| Compound | Case | Theory | H...O separation to the closest acceptor toward which the O-H bond is directed [angstrom] | O···O separation in the O–H···O contact with the nearest acceptor that the bond faces [angstrom] | Donor–hydrogen–acceptor angle for O–H and the nearest acceptor it faces (O) [deg] |
|---|---|---|---|---|---|
| anatase titania | H interstitial complexed with substitutional Mg on the Ti site (Hᵢ–Mg(Ti)), charge -1, C1 but nearly Cs symmetry, atom: the defect's H, with 1 O as neighbours | r2SCAN | 2.12 | 2.61 | 109 |